RPBE ΔSCF on r2SCAN+rVV10 geometries run on Ir(111) surface with a 1/4 ML (2×2) oxygen overlayer in fcc hollow sites, surface Ir atom (bonded to 9 Ir, and to O of the adsorbate; 1.2 Å below the adsorbate-free surface's top heavy atom; Ir-Ir 2.66 to 2.77 Å, Ir-adsorbate O 1.98 Å) beside reacted acetic acid (split into C2H3O (on Ir and O) and OH (on Ir)), at a coverage of 0.98/nm² (remark: other products may be lower) finished: Ir 4f7/2 BE (vs. EF, one-point calibration to experiment) = 60.95 eV, Ir 4f7/2 binding energy shift relative to the substrate peak = 0.14 eV